Computed values

With r2SCAN ΔSCF, we obtain for a Zn atom (neighbours O at 1.85, 1.90 and 2.02 Å; H at 1.66 Å; nearest metal Zn at 2.81 Å; 1.62 Å from the defect) at an O vacancy holding one H (charge -1; as H on metal; the missing O was bonded to 1 In, 1 Ga and 2 Zn; nearest metals Zn at 1.6 Å, Zn at 1.9 Å, Ga at 2.2 Å, In at 2.6 Å and Ga at 3.0 Å) in amorphous InGaZnO4 generated with a cooling rate of 3 K/ps (remark: not checked against measurements; a learned potential made the glass; metals trap two of the electrons, and in HSE06 such forms are almost never as stable as charge +1; without the cell's charged background, about 0.2 eV higher per unit of positive charge) a ΔBE(Zn 2p) relative to the Zn mean in the defect-free film of 0.23 eV.